Formula	Space group	Case	Method	Remark	¹⁷O principal hyperfine coupling constant (smallest in magnitude) [MHz]	¹⁷O principal hyperfine coupling constant (middle by magnitude) [MHz]	¹⁷O principal hyperfine coupling constant (largest in magnitude) [MHz]	Core contribution to the ¹⁷O Fermi contact term [MHz]
monoclinic HfO2	-	N-F pair (N_{O}–F_{O}), charge -1, spin 1/2, on the O site with 4 Hf at a mean 2.20 Å and the O site with 3 Hf at a mean 2.08 Å, about C1 symmetry, nucleus: O with 4 Hf at 2.12 to 2.29 Å, 2.13 Å from the atom with the most spin	DFT-HSE06	-	2.49	3.83	-17.8	4.04
monoclinic ZrO2	-	Fe-on-Zr substitution, charge +2, spin 3, about C1 symmetry, nucleus: O with 1 Fe at 2.21 Å and 2 Zr at 2.25 to 2.30 Å, 2.21 Å from the atom with the most spin	DFT-HSE06	-	1.19	6.55	-56.5	20.5
alpha-Al2O3	-	Fe-on-Al substitution, charge +1, spin 1, about C1 symmetry, nucleus: O with 3 Al at 1.89 to 2.01 Å and 1 Fe at 1.91 Å, 1.91 Å from the atom with the most spin	DFT-HSE06	-	-3.21	-4.28	6.60	-1.40
rutile SnO2	P42/mnm	N on O's site next to a vacancy of O, charge +2, spin 1/2, about C2v symmetry, nucleus: O with 3 Sn at 1.96 to 2.06 Å, 3.32 Å from the atom with the most spin, mean of 2 alike	DFT-HSE06	-	0.67	0.77	1.01	-0.24
ordered Hf0.5Zr0.5O2	Pc	Cu-on-Hf substitution, polar orthorhombic phase, Hf and Zr in alternate (001) planes, charge +2, spin 3/2, about C1 symmetry, nucleus: O with 2 Hf at 2.09 to 2.14 Å, 1 O at 2.19 Å and 1 Zr at 2.19 Å, 5.66 Å from the atom with the most spin	DFT-HSE06	a lower, rearranged state exists	-0.13	-0.34	-58.5	16.6
ZnO	-	N-F pair (N_{O}–F_{O}), charge +1, spin 1/2, about Cs symmetry, nucleus: O with 4 Zn at 1.92 to 1.99 Å, 3.24 Å from the atom with the most spin, mean of 2 alike	DFT-HSE06	-	0.88	1.09	-5.89	1.68
quartz (SiO2)	P3_221	Sb-on-Si substitution, charge 0, spin 1/2, about C1 symmetry, nucleus: O with 1 Si at 1.62 Å and 1 Sb at 1.90 Å, 1.9 Å from the atom with the most spin	DFT-HSE06	-	-29.8	-30.0	-52.5	5.01
β-Ga2O3	C2/m	O-Al pair (O_{i}–Al_{Ga}), charge +1, spin 1/2, on the Ga site with 6 O at a mean 2.00 Å, about C1 symmetry, nucleus: O with 1 O at 1.31 Å and 1 Al at 1.91 Å, part of the defect and with the most spin	DFT-HSE06	-	43.1	45.8	-234	76.4